Crystal	Symmetry	Theory	Interband ε2 (3 eV)	Interband ε2 (5 eV)
GaNi3Zn2	P-3m1, No. 164	r2SCAN meta-GGA	4.9	7.4